Simulation summary

crystal	case	functional	remark	transition-state energy relative to that on the clean surface, both referenced to the gas phase [eV]
the reaction MoCl5* → MoCl4* + Cl* on Mo(110) precovered with 6.2 O per nm²	1.12 nm² cell	RPBE//rev-vdW-DF2	the saddle has no imaginary mode on a rigid slab; the layer rearranges into a higher form than its reference, and a lower one may exist; the clean surface's value is doubtful	1.17
the reaction H2* → 2 H* on Ru(0001) precovered with 11.8 O per nm²	1.02 nm² cell	r2SCAN+rVV10//rev-vdW-DF2	the same calculation in rev-vdW-DF2 missed its lab check on clean surfaces' barriers; it binds differently on the clean surface	0.68